First-principles data

Ti<sub>5</sub>Se<sub>8</sub> in C2/m by optB88-vdW => density of states within about 0.4 eV of the Fermi level 0.717 states/eV per atom
Ba2Au3Si in Pmm2 by DFT-HSE06 => density of states within about 0.4 eV of the Fermi level 0.448 states/eV per atom
Ta<sub>5</sub>Sb<sub>4</sub> in I4/m, neutral V<sub>Ta</sub> center (13-fold site), periodic cell with 27 atoms by r2SCAN-L => density of states within about 0.4 eV of the Fermi level 0.483 states/eV per atom
Zr2S3 in P-31c, neutral S vacancy, 40-atom cell by DFT-HSE06 => density of states within about 0.4 eV of the Fermi level 0.353 states/eV per atom
CuAgO<sub>2</sub> in P6<sub>3</sub>/mmc, neutral V<sub>Ag</sub> center, periodic cell with 32 atoms by DFT-r2SCAN => density of states within about 0.4 eV of the Fermi level 0.298 states/eV per atom, spin polarisation near the Fermi level 71.59 %, net spin moment of the cell 14.98 μB, largest spin moment on one atom 0.967 μB
xifengite (Fe<sub>5</sub>Si<sub>3</sub>) by MVS => density of states within about 0.4 eV of the Fermi level 0.751 states/eV per atom, spin polarisation near the Fermi level -64.07 %, largest spin moment on one atom 2.520 μB [measured: ordered moment 1.05 μB (D8_8 (Mn5Si3 type), for Fe, 0 K, 4d site)]
IrRuZrSc in F-43m, Hf<sub>Sc</sub> center, 1-in-8 replacement by DFT-PBEsol => density of states within about 0.4 eV of the Fermi level 0.419 states/eV per atom
CoRhLaAs<sub>2</sub> in P4/nmm, Ga<sub>As</sub> center (5-fold site), with 25% gallium by DFT-HSE06 => density of states within about 0.4 eV of the Fermi level 0.317 states/eV per atom
TaZrLaN<sub>3</sub> in P2<sub>1</sub>/m, C<sub>N</sub> center (4-fold site), 1-in-12 replacement by optPBE-vdW => density of states within about 0.4 eV of the Fermi level 0.359 states/eV per atom
ordered Y<sub>3</sub>GeSe<sub>1.5</sub>S<sub>0.5</sub> in P-1, neutral V<sub>Y</sub> center (next to 3 Ge and 3 Se), periodic cell with 36 atoms by DFT-HSE06 => density of states within about 0.4 eV of the Fermi level 0.196 states/eV per atom
GaMn<sub>2</sub>Cr in Fm-3m, neutral Mn<sub>Cr</sub> center, periodic cell with 32 atoms by DFT-r2SCAN (remark: doubtful: the cell isn't fully relaxed) => density of states within about 0.4 eV of the Fermi level 0.834 states/eV per atom, spin polarisation near the Fermi level -37.30 %, net spin moment of the cell 80.99 μB, largest spin moment on one atom 3.667 μB
AuRhMg<sub>2</sub> in Fm-3m, Mn<sub>Rh</sub> center, 1-in-8 replacement by DFT-r2SCAN => density of states within about 0.4 eV of the Fermi level 0.366 states/eV per atom, spin polarisation near the Fermi level 3.64 %, net spin moment of the cell 4.326 μB, largest spin moment on one atom 4.265 μB